formula, symmetry, case, functional, result, experiment
PtSeTe, P-3m1, -, r2SCAN+D3(BJ), mean density of states in a window of roughly ±0.4 eV centred on EF 0.313 states/eV per atom, -
Ag2S(001) surface, P212121, 7.1 Å thick film, PBEsol, electron affinity χ 4.67 eV, Ag2S (P21/c): electron affinity 3.66 eV
AcZnAsO(100) surface, P4/nmm, 8.3 Å thick film, HSE06, theoretical smallest valence-to-conduction band gap at the same k-point 1.734 eV, -
HfWAg, P4/nmm, -, PBEsol, V/N 17.5 Å3/atom, -
ZrTi3Se12, Cm, -, HSE06+D3, formation energy referenced to the P21/m phases of ZrSe3 and TiSe3 8.864 meV atom⁻¹, -
NaYSSe(11-20) surface, R3m, 4.0 Å thick film, PBEsol, E_vac − E_VBM 5.59 eV, -
HgZn2S3(11-20) surface, P3m1, 9.7 Å thick film, HISS, electron affinity χ 3.86 eV, -
Ga2SeS, Imm2, "two-dimensional structure, layer count 1", vdW-DF2, E_vac − E_VBM 6.18 eV, -
MgCdZn2Si2O8, Pm, -, PBEsol, conduction-band effective mass 0.31 m_0, -
Sc4RuCu2Ga(10-10) surface, R-3m, 6.6 Å thick film, PET-OMAD-S (machine-learned potential), surface formation energy 1.63 J/m^2, -
Mg3Y3PtCuAl, P3, -, optB88-vdW, mean density of states in a window of roughly ±0.4 eV centred on EF 0.699 states/eV per atom, -
IrRh2In3, Cmmm, -, r²SCAN, theoretical electronic band gap 0.00 eV, -